La4C2Cl5 (space group Immm) by PBEsol -> energy of formation -1.75 eV/atom
orthorhombic VCs₂P₂ (space group Ibam, No. 72) by HSE06 -> energy of formation -0.63 eV/atom